First-principles data

CuAu-type In0.5Ga0.5As, Fe_Ga, in the growth that favours it most by r2SCAN+rVV10 with HSE06 band edges => formation energy in the +2 charge state with the Fermi level at the valence band maximum 1.89 eV, formation energy in the +1 charge state with the Fermi level at the valence band maximum 1.27 eV, formation energy in the 0 charge state with the Fermi level at the valence band maximum 0.90 eV, formation energy in the -1 charge state with the Fermi level at the valence band maximum 1.44 eV, formation energy in the -2 charge state with the Fermi level at the valence band maximum 2.92 eV
gittinsite (CaZrSi2O7), Al_Si by r2SCAN with HSE06 band edges => ZPL position for electron capture by a center of charge 0 5.36 eV, Franck–Condon relaxation energy on electron trapping by the 0 charge state 1.19 eV, ⟨ħω⟩ (e⁻ capture, initial q = 0) 65 meV, lower bound on the electron–phonon coupling strength (Huang–Rhys S) for electron capture at defect charge 0 18.3, classical CC-diagram barrier to nonradiative electron trapping by a defect of charge 0 3.65 eV, emission peak energy for radiative electron capture in charge state 0 4.17 eV
wadeite (K2ZrSi3O9), F_O, site 12i at 0.02 0.76 0.62 by HSE => transition level (+/−) above Ev 5.21 eV, transition level (+/−) below Ec 1.47 eV
nickel aluminum chromium sulfide NiAlCr4S8 [F-43m, no. 216], (110)-oriented surface, terminated by S (out of CrS2), with CrS (out of CrS2), NiAlCr2S4 and CrS2 beneath by r²SCAN => surface energy σ 0.9 J/m2
CaCN2 (calcium cyanamide) [R-3m, no. 166], H_i by HSE => transition level (+/−) above Ev 2.76 eV, transition level (+/−) below Ec 2.06 eV
Ba(AsF6)2 (barium hexafluoroarsenate) [P1, no. 1], Si_As, site 1a at 0.9 0.67 0.74 by HSE (remark: further charges may be stable) => acceptor level (0/−) above Ev 2.61 eV, acceptor level (0/−) below Ec 5.44 eV
arsenopyrite-type RuSbS, F_S by r2SCAN with HSE06 band edges => zero-phonon line for hole capture in charge state -1 0.89 eV, Franck–Condon relaxation energy on hole trapping by the -1 charge state 0.22 eV, mean energy of the phonons coupled to hole capture by a centre of charge -1 26 meV, Huang–Rhys factor S (lower bound, hole capture, q = -1) 8.5, classical activation energy for non-radiative capture of a hole by the defect with charge -1 0.49 eV, emission peak energy for radiative hole capture in charge state -1 0.66 eV
4H-SiC [P63mc], vacancy of C next to interstitial H by HSE => metastable triple donor level (3+/2+) above Ev 0.88 eV, metastable triple donor level (3+/2+) below Ec 2.26 eV, metastable double donor level (2+/+) above Ev 0.75 eV, metastable double donor level (2+/+) below Ec 2.39 eV